{"formula": "Rb₂AgAsCl₆", "sg": "#225", "xc": "r2SCAN+rVV10 shifted to the HSE06 gap", "long-wavelength refractive index": 2.15, "electronic contribution to the dielectric constant": 4.61, "real refractive index (589 nm)": 2.33, "E_onset (direct absorption, α = 1/μm) [eV]": 3.22, "calculated absorption onset relative to the band gap [eV]": 1.24, "E_onset (direct absorption, α = 10/μm) [eV]": 3.22}
{"formula": "alpha-Hg₂Te₂O₇", "xc": "r2SCAN shifted to the HSE06 gap", "long-wavelength refractive index": 2.21, "electronic contribution to the dielectric constant": 4.87, "real refractive index (589 nm)": 2.30, "long-wavelength birefringence": 0.126, "589 nm birefringence": 0.140, "νd": 16}